Calculated properties

Task: estimate the PBE0-D3(BJ)//ωB97X-D3(BJ) result for the abstraction reaction SiH$_{3}$N(CH$_{3}$)$_{2}$ + O → SiH$_{2}$N(CH$_{3}$)$_{2}$ + OH in the gas phase.
Answer: enthalpy of reaction at 298 K -70.6 kJ mol⁻¹